Task: estimate the ωB97M-V//r2SCAN+rVV10 result for ethanethiol adsorbed on non-crystalline SiO$_{2}$ with 4.1 surface OH groups per square nanometer (1.45 nm² supercell) (remark: not checked against measurements; one patch of a glass that a learned potential made; the slab has a lower form).
Answer: adsorption energy of the intact molecule, negative when bound -0.79 eV